When ordered Ga0.2Al0.8P0.4As0.6 (space group Imm2) is calculated with vdW-DF-cx (remark: doubtful), the me* is 0.37 m_e.

We ran vdW-DF-cx on ordered In0.5Al0.5N (space group P3m1) (+1% uniaxial deformation along [0001]) and found that its me* is 0.15 m_e.

We ran r²SCAN on NaAlSe2S (space group Cm) and found that its me* is 0.10 m_e.

When ordered Rb0.5Na0.5MgP (space group P4mm) is calculated with PBEsol+D3(BJ), the me* is 0.20 m_e.

We ran DFT-LDA on CaMgW2O8 (space group I-4) (remark: doubtful) and found that its me* is 2.47 m_e.

We ran rVV10 on Pb2As2STe4 (space group R3m) (remark: doubtful: the gap is so narrow that the bands may be inverted) and found that its me* is 0.16 m_e.

When BaHfPb2O6 (space group P4mm) is calculated with r²SCAN, the me* is 0.22 m_e.

We ran SCAN+rVV10 on In2C3N6 (space group R32) and found that its me* is 1.20 m_e.

When ordered Al0.25Ga0.75Se0.5S0.5 (space group Pm) is calculated with r²SCAN, the me* is 0.34 m_e.

We ran r²SCAN on Pb2CdS2Se (space group P-3m1) and found that its me* is 0.26 m_e.

We ran HSE12s on Sr2RuInO6 (space group Fm-3m) (remark: not the ground state) and found that its me* is 1.68 m_e.

When Cs2NaAsBrCl5 (space group I4mm) is calculated with GGA-PBEsol, the me* is 0.50 m_e.

When KLiGeCl6 (space group F-43m) is calculated with mTASK, the me* is 0.68 m_e.

We ran DFT-LDA on In2Se2BrI (space group Cm) (remark: doubtful: it relaxed to a cell whose proportions differ from the given one's by over 8%) and found that its me* is 0.16 m_e.

When ordered Cs0.5Rb0.5SnBr3 (space group R32) is calculated with DFT-LDA, the me* is 0.21 m_e.

When Sr4As2ClBr (space group P2/m) is calculated with rev-vdW-DF2, the me* is 0.24 m_e.

When Cd2HgSTe2 (space group I-4m2) is calculated with r²SCAN, the me* is 0.05 m_e.

We ran TASK on HfTeSe2S2 (space group P-1) (remark: doubtful) and found that its me* is 0.34 m_e.

We ran r²SCAN on Cs3Au3P2 (space group R-3m) and found that its me* is 0.48 m_e.

When ordered AlAs0.25Sb0.75 (space group P-4m2) is calculated with HLE17, the me* is 0.12 m_e.

We ran r²SCAN+rVV10 on SrPbBr3Cl (space group Pmm2) and found that its me* is 0.42 m_e.

We ran GGA-PBEsol on Cs2K2BeBi2 (space group R-3m) and found that its me* is 0.22 m_e.

When GaBi3Se3Te3 (space group Pm) is calculated with revTPSS (remark: doubtful: the gap is so narrow that the bands may be inverted), the me* is 0.35 m_e.

We ran r²SCAN on ordered In0.2Ga0.6Al0.2As0.4Sb0.6 (space group Cm) and found that its me* is 0.04 m_e.